DFT results

Calculations on the (10-11) surface of ScInO (R-3m) (11.8 Å film) with DFT-LDA yield a workfunction of 3.75 eV.

With PET-OMat-S (machine-learned potential), we obtain for the orthorhombic SrMg$_5$In$_6$(010) surface (Cmmm) (7.1 Å film) a surface energy σ of 0.56 J/m^2.